the gas-phase reaction Co(acnac)2 → Co(acnac) + acnac, acnac: 4-methylamino-3-penten-2-onato by a collision-limit estimate on PBE0-D3(BJ) (remark: not checked against measurements; a ground state's spin is unsure) → log10(k∞,max/s⁻¹) at 200 °C -26.7, log10(k∞,max/s⁻¹) at 300 °C -18.4, log10(k∞,max/s⁻¹) at 400 °C -12.6
HexSH adsorbed on hydroxylated monoclinic ZrO2(-111), with 4.5 bridging OH per nm², coverage 0.75 per nm², intact by ωB97M-V//r²SCAN+rVV10 (remark: not checked against measurements; at best metastable, as a reacted form is lower in r2SCAN+rVV10) → E_slab+ads − E_slab − E_ads,free -1.31 eV
Al(N(CH3)2)Br2 adsorbed on Al-terminated Al3Ti(110) by detailed balance with unit sticking on RPBE//rev-vdW-DF2 (remark: the same calculation in rev-vdW-DF2 missed its lab check on binding energies) → log10 k_des(200 °C) in s⁻¹ 5.1, log10 k_des(300 °C) in s⁻¹ 7.4, log10 k_des(400 °C) in s⁻¹ 8.9
Hf0.5Zr0.5O2 in the polar orthorhombic Pca2_1 structure doped with Si at 3.12% of cation sites and containing uncompensated O vacancies at 1.56% of O sites, unstressed, one Zr16Hf15SiO63 SQS, uniform polarization inversion, polar → tetragonal → reversed polar by HSE06 on r²SCAN+rVV10 geometries → calculated energy band gap (at the transition state) 3.7 eV
an isolated pair of neutral Ge and Ru atoms, lowest electronic state found, relative to the separate atoms by scalar-relativistic PBE0 (remark: not checked against measurements) → interatomic potential at 1.3 Å 36.47 eV, interatomic potential at 1.4 Å 21.55 eV, interatomic potential at 1.5 Å 12.09 eV, interatomic potential at 1.6 Å 5.928 eV, interatomic potential at 1.8 Å -0.477 eV, interatomic potential at 2 Å -2.663 eV
an adlayer of OH on Al/Ni-terminated NiAl(110), 0.94 nm² cell by rev-vdW-DF2 (remark: the surface itself rearranges) → surface work function at 12.8 adsorbates/nm² 2.35 eV, average Bader charge per adsorbate at a coverage of 12.8 nm⁻² -0.86 e, surface work function at 14.9 adsorbates/nm² 3.27 eV, average Bader charge per adsorbate at a coverage of 14.9 nm⁻² -0.84 e
aqueous cleavage of the Ge-F bond of Ge(OH)3-F by H2O2 (keeping its O-O bond), 3 added explicit waters, c(etchant) = 1 mol/L, along the associative path by ωB97M-V/SMD//B3LYP-D4 (remark: this method missed its lab check; the change with temperature is unreliable) → Gibbs free energy of activation ΔG‡ at 80 °C for the greatest climb from the reactants or any previously reached minimum 62.9 kJ mol⁻¹, log10 of the per-bond transition state theory rate in s⁻¹ at 80 °C in 1 M etchant 3.6
amorphous phase of In-Ga-Zn-O with 4:2:3 cation stoichiometry, In atom (bonded to 5 O; 3.77 Å from the defect) at interstitial H (charge -1; as a hydroxyl; nearest metals In at 2.6 Å, In at 2.7 Å, In at 3.0 Å, Zn at 3.0 Å and In at 3.2 Å) by LAK on r²SCAN geometries (remark: such values missed their lab check, which had only other elements; a learned potential made the glass; metals trap two of the electrons, and in HSE06 such forms are almost never as stable as charge +1) → ¹¹⁵In quadrupolar coupling constant C_Q 121 MHz
HfZrO4 in Pc, interstitial O next to interstitial O, polar orthorhombic phase, Hf and Zr in alternate (001) planes, charge -1, spin 1/2, about C1 symmetry by DFT-HSE06 (remark: this charge is never the stable one) → spin population summed over all Hf atoms 0.01 electrons, spin population summed over all O atoms 1.02 electrons, spin population summed over all Zr atoms -0.02 electrons
2×1-reconstructed Si(100) with both atoms of each dimer terminated by one H apiece, reaction Si-H* + SiCl4 → Si-Cl* + SiHCl3, 1.18 nm² supercell by rev-vdW-DF2//r²SCAN+rVV10 (remark: not checked against measurements) → energy of the adsorbed products relative to the separated reactants -0.39 eV, overall energy change of reaction from isolated reactants to isolated products -0.12 eV, gaseous product desorption energy 0.28 eV
H adatom on Mo(321) already carrying 9.0 Cl atoms/nm², surface cell area 1.11 nm² by rev-vdW-DF2 → shortest H–Mo bond length between adsorbate and surface 1.88 angstrom
an adlayer of SiH on Pt(111), 1.29 nm² cell by optB88-vdW//rev-vdW-DF2 → ΔE_f per adsorbate at 0.8 nm^-2 vs. SiH4(g) and H2(g), mean -2.16 eV, ΔE_f per adsorbate at 2.3 nm^-2 vs. SiH4(g) and H2(g), mean -2.08 eV, ΔE_f per adsorbate at 4.7 nm^-2 vs. SiH4(g) and H2(g), mean -2.04 eV, ΔE_f per adsorbate at 5.4 nm^-2 vs. SiH4(g) and H2(g), mean -1.98 eV
freestanding (010) film of orthorhombic TiO2 (brookite, space group Pbca) with a thickness of 3 cation layers, indexing cell: 9.2 × 5.4 × 5.1 Å, adsorbates: none by r²SCAN+rVV10 (remark: not checked against measurements; the k-mesh can miss a band edge) → ionisation energy (mean of both faces) 7.83 eV, electron affinity referenced to the mean vacuum level of the two surfaces 4.31 eV, calculated energy band gap (counting any surface states) 3.5 eV
the gas-phase reaction VCl3(NHtBu) → VCl3 + NHtBu by a collision-limit estimate on ωB97M-V//PBE0-D3(BJ) (remark: not checked against measurements; unsure, as CCSD(T) disagrees) → log10(k∞,max/s⁻¹) at 200 °C -9.5, log10(k∞,max/s⁻¹) at 300 °C -4.4, log10(k∞,max/s⁻¹) at 400 °C -0.8
amorphous InGaZnO4, O atom (bonded to 1 In, 1 Ga and 1 Zn; 3.19 Å from the defect) at an O vacancy holding one H (charge -1; as H on metal; the missing O was bonded to 1 In, 1 Ga and 2 Zn; nearest metals Ga at 2.0 Å, In at 2.1 Å, Zn at 2.3 Å, Zn at 2.4 Å and In at 3.6 Å) by HSE06 on r²SCAN geometries (remark: such values missed their lab check; a learned potential made the glass; it may ionize in a larger cell; metals trap two of the electrons, and in HSE06 such forms are almost never as stable as charge +1) → NQCC C_Q for ¹⁷O 3.98 MHz
amorphous phase of In-Ga-Zn-O with 2:2:1 cation stoichiometry, O atom (bonded to 2 In, 1 Ga and 1 Zn at 1.95 to 2.15 Å), pristine, quenched model 6 by r²SCAN with semicore states (remark: such values missed their lab check; a learned potential made the glass) → NQCC C_Q for ¹⁷O -2.00 MHz
third intermediate in the aqueous cleavage of the Ta-O bond of TaO(OH)2-OTaO(OH)2 (a cluster model of Ta2O5) by HO2⁻ (keeping its O-O bond), 3 further explicit waters, etchant at 1 mol/L, a path on which the metal first binds the new group; at this point: with the bond whole and a new group other than water on the metal by ωB97M-V/SMD//B3LYP-D4 → Wiberg bond order (WBO) of the tantalum–oxygen bond to the leaving group 0.38, intrinsic atomic orbital partial charge on the central tantalum atom 1.94 e, IAO atomic charge on the departing O atom -0.81 e
elementary step cyclo[C(CH2CH3)CH(O)CHCHCHCH]* → cyclo[C(CH2CH2)CH(O)CHCHCHCH]* + H* on the Ru(10-11) surface by rev-vdW-DF2 (remark: not checked against measurements) → energy of reaction with all species adsorbed separately -0.36 eV
Y–Ce co-doped polar o-phase ZrO2 (Pca2_1) with Y on 6.25% and Ce on 3.12% of cation sites, compensated by vacancies on 1.56% of O sites, fully relaxed at zero stress, one Zr29Y2CeO63 special quasirandom structure, uniform switching path that exchanges the polar and spacer layers by HSE06 on r²SCAN+rVV10 geometries → calculated energy band gap (at the transition state) 3.8 eV
w-GaN, (0001) film, ε_xx = ε_yy = -2% by r²SCAN+rVV10 (remark: not checked against measurements) → unit-cell parameter a 3.113 angstrom, cell length c 5.225 angstrom
surface decomposition of WO2I* to WO2* + I* on the Si termination of tetragonal-phase WSi2(112) by r²SCAN+rVV10//rev-vdW-DF2 (remark: this method puts whole depositions too far uphill; the surface itself rearranges) → energy of reaction with all species adsorbed separately 0.04 eV
Te-substituted InAs (F-43m, As-site dopant fraction 6.25%, dopant concentration 1.1×10²¹ cm⁻³), ordered doping with neutral centers, lattice parameters constrained to undoped r2SCAN+rVV10 values, excluding spin-orbit coupling by TASK on r²SCAN geometries (remark: not checked against measurements; the sampled k-points may miss some valleys) → Fermi level relative to the conduction band minimum of the undoped host at the same electron concentration with a jellium background 1.399 eV
Sc in place of one Si atom 1.5 Å below the Si-terminated CoSi2(111) surface by BEEF-vdW on rescaled rev-vdW-DF2 geometries (remark: the same calculation in rev-vdW-DF2 missed its lab check on pure metals; the thin clean slab is slightly more stable with its upper planes slid) → E_sub (Sc replacing Si, solid Sc and Si as references) 0.30 eV, energy of segregation from the corresponding site 6.1 Å deep to this site (negative if favorable) -0.05 eV
the aqueous equilibrium [Pb(HO2)(H2O)4]⁺ + HO2⁻ ⇌ [Pb(HO2)(H2O2)(OH)] + 3 H2O, ligand, in any protonation state: peroxide by DLPNO-CCSD(T)/CBS//B3LYP-D4 plus ωB97M-V/SMD solvation with no outer waters (remark: the same calculation in ωB97M-V/SMD missed its lab check; the method's mean absolute error on like measurements is 9.5 log units) → binding constant expressed as log10 K at 25 °C 13.9
gas-phase ion-pair formation e⁻ + Zn(SiMe3)2 → Zn(SiMe3)⁺ + SiMe3⁻ + e⁻ by B2GP-PLYP-D3(BJ)//ωB97X-D3(BJ) (remark: not checked against measurements) → 0 K thermochemical limit for the reaction 7.76 eV
YNiGe3 in Cmmm, r²SCAN meta-GGA geometry, axes labelled b, c, a from longest to shortest by r²SCAN + spin-orbit coupling → specific Sharvin conductance, (111) plane 0.396 ×10¹⁵ S/m²
ScF3(100) at its fivefold site, reaction Sc(Me2amd)3* → Sc vacancy + Sc(Me2amd)3(g) (Me2amd = N,N'-dimethylacetamidinate) at a top Sc atom (originally bonded to 5 F), 1.62 nm² cell by RPBE//r²SCAN+rVV10 (remark: not checked against measurements; a state may be metastable; includes a rearrangement of the surface; the vacancy's form may be peculiar to r2SCAN+rVV10) → desorption energy of the volatile etch product 0.54 eV
the reaction CH3NCH* → CH3N* + CH* on Si-terminated HfSi(210) (axes b < c < a) by rev-vdW-DF2 (remark: this method missed its lab check) → reaction barrier measured from the adsorbed reactant 0.99 eV
AlN(0001) with three NH2 and one NH3 per four surface Al atoms, reaction N-H* + Mo(NMe2)4 → N-Mo(NMe2)3* + HNMe2 (Mo(NMe2)4 = tetrakis(dimethylamido)molybdenum), 1.00 nm² supercell by HSE06-D3(BJ)//r²SCAN+rVV10 (remark: r2SCAN+rVV10 missed its lab check on barriers; a lower path may exist; crowded by its periodic images; its electronic state is in doubt; the polar slab has an unscreened field) → activation energy from the adsorbed state 1.64 eV, apparent activation energy relative to the separated reactants 0.94 eV
gaseous Ti(tBu)Cl3⁺, doublet, cation of: (tert-butyl)trichlorotitanium by ωB97X-D3(BJ) (remark: the ion is at best metastable) → Hirshfeld atomic charge of Ti 0.46 e, t-butyl Hirshfeld charge 0.64 e, lowest Cl Hirshfeld atomic charge -0.04 e, most positive Cl net atomic charge by Hirshfeld partitioning -0.03 e, Hirshfeld ρ_s(Ti) 0.29, Hirshfeld spin population on the tert-butyl ligand 0.68
La3Ni4Si4 in Immm, r2SCAN-relaxed structure, a < b < c by r²SCAN + spin-orbit coupling + Boltzmann transport with a constant relaxation time (remark: the same calculation in r2SCAN missed its lab check on Hall coefficients for a constant mean free path; a component's sign depends on the scattering that is assumed) → normal Hall coefficient at 295 K (low field along a, negative for n-type conduction) 1.87 ×10⁻¹⁰ m³/C, ordinary Hall coefficient R_0 at 295 K in a weak field parallel to b (negative for electron-like carriers) 4.70 ×10⁻¹⁰ m³/C, normal Hall coefficient at 295 K in a weak magnetic field parallel to c (negative for n-type conduction) -1.38 ×10⁻¹⁰ m³/C, directionally averaged low-field Hall coefficient R_0 at T = 295 K 1.73 ×10⁻¹⁰ m³/C
dissociative attachment process e + FeCl(CO)4 → Cl + Fe(CO)4⁻ in the gas phase by PBE0-D3(BJ)//ωB97X-D3(BJ) (remark: not checked against measurements) → 0 K thermochemical limit for the reaction 0.89 eV